First-principles data

compound	space group	system	theory	Seebeck coefficient S at T = 900 K and doping concentration 1e+18 cm⁻³ [μV K⁻¹]	Seebeck coefficient S at T = 900 K and doping concentration 1e+19 cm⁻³ [μV K⁻¹]	Seebeck coefficient S at T = 900 K and doping concentration 1e+20 cm⁻³ [μV K⁻¹]	Seebeck coefficient S at T = 900 K and doping concentration 1e+21 cm⁻³ [μV K⁻¹]
KC6O3NH2Cl2	P-1, triclinic	holes	HSE06 + SOC	720	522	324	125